Computed values

Compound	Symmetry	Method	Volume [Å³/atom]
ZnIn2	No. 225	OFR2	22.7